According to r2SCAN, B₂CdO₅Zn [Pc] has a formation energy from the elements of -2.08 eV atom⁻¹.

At the r2SCAN+rVV10 level, CuB9N9I [P3] shows a formation energy from the elements of -1.27 eV atom⁻¹.

At the PBE level, PbCl2-type BaF₂ shows a formation energy from the elements of -3.85 eV atom⁻¹. Experiment gives BaF2 (Fm-3m) a formation enthalpy of -1207.1 kJ/mol (298 K).

At the r2SCAN+rVV10 level, RbCr2NTe2 [Pmm2] shows a formation energy from the elements of -0.66 eV atom⁻¹.

At the r2SCAN+U level, F₆SnTi [R3̄] shows a formation energy from the elements of -3.15 eV atom⁻¹.

At the r2SCAN level, ScNbB4 [P6/mmm] shows a formation energy from the elements of -0.94 eV atom⁻¹.

At the r2SCAN+U level, Fe2ScNbO6 [P1] shows a formation energy from the elements of -2.63 eV atom⁻¹.

According to r2SCAN+rVV10, BaBrInSe₂ [C222₁] has a formation energy from the elements of -1.57 eV atom⁻¹.

At the r2SCAN+U level, V2O3F [Amm2] shows a formation energy from the elements of -2.67 eV atom⁻¹.

At the r2SCAN+rVV10 level, Cu₅KS₃ [Pmma] shows a formation energy from the elements of -0.44 eV atom⁻¹.

According to PBE, BV₂ [I4/mcm] has a formation energy from the elements of -0.56 eV atom⁻¹.

According to r2SCAN+U, Fe₃O₆Zn [R3] has a formation energy from the elements of -1.55 eV atom⁻¹.

At the r2SCAN+rVV10 level, H₆MgTh₂ [I4/mmm] shows a formation energy from the elements of -0.45 eV atom⁻¹.

According to r2SCAN, AsB₄P₃ [P3m1] has a formation energy from the elements of -0.37 eV atom⁻¹.

According to r2SCAN, Hg₅PrPt₃ [Amm2] has a formation energy from the elements of -0.31 eV atom⁻¹.

According to r2SCAN+U, Mn₃NaO₄ [I4̄] has a formation energy from the elements of -1.88 eV atom⁻¹.